PBEsol (partly with r²SCAN force constants) + T-matrix and Boltzmann transport run on wurtzite ZnO (P63mc), Br on O's site, charge +1, no free-carrier scattering, 1e20 defects/cm³, averaged over directions (remark: the same calculation in r2SCAN missed its lab check on dopants that give free carriers) finished: lattice thermal conductivity κ_L at 300 K in the mass-only approximation for defect scattering = 40.0 W/m·K
HSE06 (partly with r²SCAN force constants) + T-matrix and Boltzmann transport run on 4H-SiC (P63mc), W on C's site, 4H polytype, hexagonal (h) C site, charge +3, 1 unpaired electron, W relaxed off the site, like an interstitial beside a vacancy, no free-carrier scattering, 1e20 defects/cm³, averaged over directions (remark: the same calculation in r2SCAN missed its lab check on dopants that give free carriers; the defect's scattering is probably a little low; leaves out scattering by the defect's spin or reorientation; from a small supercell, whose images affect the defect strongly) finished: κ_L (300 K, defect IFC perturbation only) = 157 W/m·K
HSE06 (partly with r²SCAN force constants) + T-matrix and Boltzmann transport run on β-Ga2O3 (C2/m), Na on Ga's site, octahedral Ga site, neutral, averaged over directions (remark: the same calculation in r2SCAN missed its lab check; rough, as an atom is too loosely held to be harmonic) finished: phononic thermal conductivity at 300 K with 1 × 10¹⁷ defects per cubic centimeter = 16.2 W/m·K, k_L (300 K, defect conc. 1e18 cm⁻³) = 16.1 W/m·K, phonon thermal conductivity at 300 K and a defect density of 1 × 10¹⁹ cm⁻³ = 14.8 W/m·K, phonon thermal conductivity at 300 K and a defect density of 1 × 10²⁰ cm⁻³ = 9.96 W/m·K, lattice part of the thermal conductivity at 300 K with 1 × 10²¹ defects per cm³ = 4.11 W/m·K
HSE06 (partly with r²SCAN force constants) + T-matrix and Boltzmann transport run on ZnInGaO4 (R3m), substitutional Ag impurity at the Zn site, ordered structure, charge state +1, phonon-carrier scattering neglected, directionally averaged (remark: the same calculation in r2SCAN missed its lab check on dopants that give free carriers; the defect's scattering is probably a little low; the real, disordered material conducts heat much less well) finished: phononic thermal conductivity at 300 K with 1 × 10¹⁷ defects per cubic centimeter = 24.6 W/m·K, k_L (300 K, defect conc. 1e18 cm⁻³) = 24.4 W/m·K, phonon thermal conductivity at 300 K and a defect density of 1 × 10¹⁹ cm⁻³ = 23.1 W/m·K, phonon thermal conductivity at 300 K and a defect density of 1 × 10²⁰ cm⁻³ = 18.2 W/m·K, lattice part of the thermal conductivity at 300 K with 1 × 10²¹ defects per cm³ = 10.3 W/m·K